crystal, space group, theory, remark, result
Mo2W5, R-3m, r²SCAN, -, resistivity from phonons at 300 K (in the basal plane) 5.996 μΩ cm; resistivity from phonons at 300 K (along c) 5.528 μΩ cm; electron-phonon coupling constant λ 0.288; electrons' mean free path at 300 K 16.29 nm
CsRbMg3SiAs4, P2, PBEsol+D3(BJ), doubtful: it includes the strain energy of another functional's geometry, energy of mixing from Rb2Mg3SiAs4 and Cs2Mg3SiAs4 in the C222 structure 1.186 meV/atom